a-SiO2 with 2.1 OSiMe3/nm² and 2.1 OH/nm², F atom (bonded to Mo; one of 6 alike) of intact adsorbed MoF6, areal coverage of 0.69 per square nanometer by HSE06 ΔSCF on r2SCAN+rVV10 geometries (remark: its lab check passed, but had no case like this; one small patch, and a learned potential made the glass; the surface is metastable, as it has a lower form; at best metastable, as a reacted form is lower; less sure, as electrons probably drifted into a level that the hole pulls down) => binding energy E_b of the fluorine 1s level with respect to the vacuum level of the surface without adsorbates (calibrated to one measured line) 690.96 eV